Calculated properties

Within r²SCAN, an Al vacancy with added H near the interface of amorphous Al2O3 on amorphous InGaZnO4 (1.8 Å into the amorphous Al2O3 from interface 1) (remark: one site in one model; the passivant doesn't stay bonded at the defect; its depth differs with its charge; not checked against measurements) is found to have a binding energy (positive if bound) relative to interstitial H 5.2 Å into the amorphous Al2O3 (Fermi level at the VBM of amorphous InGaZnO4) of 1.27 eV.